Calculated properties

PBEsol predicts that CSTa2 in #38 ((001) biaxial strain, ε_∥ = +2.4%, ε_⊥ = 0) has an energy relative to the unstrained cell of 20.24 meV/atom and a mean in-plane stress, positive in tension of 9.175 GPa.